crystal & space group & case & method & remark & result \\
\hline
Ba3PbSn2O9 & P-3m1, trigonal & neutral tin vacancy (V_Sn), 30-atom cell & vdW-DF-cx & - & theoretical maximum gap around the Fermi energy 0.562 eV; theoretical energy gap between occupied and unoccupied states 0.000 eV \\
PtSnS & Pca21 & - & DFT-PBEsol & - & bulk modulus B0 133 GPa \\
Mg2AgInS4 & I-42m, tetragonal & bismuth-for-magnesium substitution (Bi_Mg), 1 in 10 & AM05 & doubtful & net μ_spin per cell 0.279 μB; largest on-site spin moment 0.092 μB \\
LiNbO3-type MgTiO3 & R3c & In substituting for Ti, 1 in 8 & DFT-r2SCAN & - & net μ_spin per cell 1 μB; largest on-site spin moment 0.136 μB \\
beta-Ti3Au & Pm-3n, cubic & molybdenum-for-gold substitution (Mo_Au), 12.5% Mo & optB86b-vdW & - & DOS within ~0.4 eV of EF 1.254 states/eV per atom \\
Ta2Nb & P-3m1, trigonal & - & PBEsol+DMFT & - & maximum dynamically screened moment of a d shell in the paramagnetic state 0.134 μB; largest instantaneous d-shell moment m_inst 1.729 μB; quasiparticle mass enhancement 1.038 \\
ScCu2Si(001) surface & Cmcm, orthorhombic & 12.6 Å film & DFT-HSE06 & doubtful: it includes the strain energy of another functional's geometry & surface energy 1.58 J/m2 \\
Co4Ga3Ge & P4/mmm, tetragonal & - & DFT-PBEsol & - & single-crystal elastic constant C13 166.0 GPa; single-crystal elastic constant C33 245.2 GPa; single-crystal elastic constant C44 80.51 GPa; largest on-site spin moment 0.564 μB; νH 0.354; aggregate compressional wave velocity VP 5.464 km/s \\